| Compound | Symmetry | System | Method | Remark | Conduction-band effective mass [m_0] |
|---|---|---|---|---|---|
| MgBa2F6 | P-3m1 | - | AM05 | - | 0.50 |
| PbFCl-type ZrOS | - | -1.2% biaxial strain in the (110) plane | LDA | - | 0.41 |
| KO3Cl | Pnma | - | r2SCAN | - | 2.77 |
| rhombohedral CrBr3 | - | -0.5% biaxial strain in the (0001) plane | vdW-DF-C09 | doubtful | 1.81 |